1. rhombohedral indium copper oxide (InCu₃O₂) (R3̄m, rhombohedral): PBE (remark: doubtful) density of states within about 0.2 eV of the Fermi level 0.053 states/eV per atom
2. chalcopyrite BeSiN2 (I-42d), S substituting for N, 1 in 16: PBEsol computed widest gap near the Fermi level 2.454 eV, computed gap between filled and empty levels 0.000 eV
3. germanium telluride, (100)-oriented film, around 12 angstroms thick, outermost germanium swapped out for cadmium: LDA work function 4.85 eV
4. galena (PbS) (Fm-3m), (001) surface, 14.8 Å film: LDA electron affinity 3.89 eV; vs measured: PbS (Fm-3m): electron affinity 4.6 eV (300 K)
5. delafossite silver indium oxide, Ge replacing In (Ge_In), substitution level 1/7: PBEsol lattice constant a 3.240 Å, lattice constant c 18.92 Å, mean distance from the doped site to its 6 nearest neighbours 1.950 Å, change in volume per atom -2.056 %
6. rhombohedral ordered LiTa₀.₅Nb₀.₅O₃ (R3, rhombohedral), neutral vacancy on the Ta sublattice (V_Ta), supercell of 40 atoms: PBE computed widest gap near the Fermi level 2.141 eV, computed gap between filled and empty levels 0.000 eV
7. (100)-oriented orthorhombic Al₃P₂As surface (Imm2, orthorhombic), 7.8-Å-thick slab: revPBE+D3(BJ) electron affinity 4.07 eV
8. rhombohedral calcium tin fluoride (CaSnF₆) (R3̄, rhombohedral), In replacing Sn (In_Sn), substitution level 1/4: SevenNet-l3i5 (machine-learned potential) substitution energy 2.39 eV
9. (112̄0)-oriented rhombohedral yttrium orthoaluminate surface (R3̄c, rhombohedral), 8.0-Å-thick slab: RPBE (remark: doubtful: it includes the strain energy of another functional's geometry) surface energy 1.16 J/m2
10. Ba2PbZn3O6 (C2): PBE hole mass (harmonic mean over directions) 2.037 m_e, energy of mixing from BaZnO2 and PbZnO2 in the P3121 structure -1.674 meV/atom
11. potassium chloride, (110)-oriented film, around 9 angstroms thick, outermost potassium swapped out for sodium: r2SCAN electron affinity 1.70 eV
12. (101̄0)-oriented hexagonal Bi-Pd compound BiPd surface (P6₃/mmc, hexagonal), 3.7-Å-thick slab: PBE work function 4.65 eV